Calculated properties

Within the study of doping limits (r²SCAN, against HSE06's band edges), barium gold arsenide (BaAu2As4) (Fddd) is found to have an n-type dopability limit below the conduction-band minimum (CBM) of -0.31 eV and a p-type doping limit relative to the valence band maximum of -0.66 eV. Within DFT-r2SCAN, lithium cobalt oxide (LiCo4O8) (R-3m) is found to have a modulus of rigidity of 36 GPa and an elastic modulus (E) of 93 GPa. rubidium platinum selenide (RbPt2Se3) (R-3m) was studied in r²SCAN+rVV10, where its crystal density equals 7.52 g/cm³, its formation energy ΔE_cp relative to the most competing phases equals -42 meV atom⁻¹ and its cohesive energy E_c equals 4.26 eV per atom. Within DFT-r2SCAN, intermetallic DyCoGa (Pnma) is found to have a volume per atom of 17.9 Å³ per atom. Hg8Zn3FeSe12 (P1) was studied in r²SCAN+rVV10, where its crystal density equals 7.30 g/cm³, its formation energy ΔE_cp relative to the most competing phases equals 33 meV atom⁻¹ and its cohesive energy E_c equals 2.39 eV per atom. Within DFT-r2SCAN, iron gallium boride (Fe6Ga2B) (P4/mmm) is found to have a formation energy of -0.02 eV per atom. Within DFT-r2SCAN, magnesium rhodium germanide (Mg4Rh7Ge6) (Im-3m) is found to have an elongation of the equilibrium crystal shape of 1, a flatness of the crystal's equilibrium form of 1, an area-weighted mean surface energy from the Wulff construction of 1.46 J m⁻², a nanoparticle formation energy (size 5 nm) of -0.414 eV per atom and a degree of sphericity of the equilibrium crystal habit of 0.98. Within DFT-r2SCAN, CdInSbTe (Pmm2) is found to have a crystal density of 5.58 g/cm³, a formation energy ΔE_cp relative to the most competing phases of 57 meV atom⁻¹ and a cohesive energy E_c of 2.42 eV per atom. CuBe2GaSe4 (I-4) was studied in r²SCAN+rVV10, where its magnetic moment equals 0.00 μB per atom. Within r²SCAN+rVV10, the (11-20) surface of CdAlSbTe (R3m) is found to have an E_vac − E_CBM (semilocal DFT) of 3.69 eV and an ionization potential (semilocal DFT) of 5.19 eV. The (11-1) face of lithium tin sulfide (Li2Sn2S3) (C2/c) was studied in r²SCAN+rVV10, where its ionization potential (IP) equals 4.41 eV. The (110) face of sodalite-type Ca4Al6O13 was studied in DD-RSH-CAM, as a correction to r²SCAN (remark: a learned potential puts a cut that couldn't be used 1.15 J/m² lower), where its EA (DD-RSH-CAM) equals 1.61 eV and its ionisation energy of the most stable surface (DD-RSH-CAM) equals 9.59 eV. Within the study of a defect (r²SCAN, against HSE06's band edges), an Ag dopant on a Sr site (AgSr) in strontium molybdenum oxide (Sr3MoO6) (R-3) is found to have a defect formation enthalpy at mid-gap E_F under the growth conditions most favourable to the defect of 1.91 eV. The (10-10) surface of NiAs-type CoSb (P63/mmc) was studied in r²SCAN+rVV10, where its work function φ equals 4.93 eV. yttrium copper oxide (Y2CuO4) (Cmce) was studied in DFT-r2SCAN, where its volume per atom equals 12.5 Å³ per atom. Within DFT-r2SCAN, intermetallic Ta5W5Mo2 (P4/mmm) is found to have a modulus of rigidity of 95 GPa and an elastic modulus (E) of 253 GPa.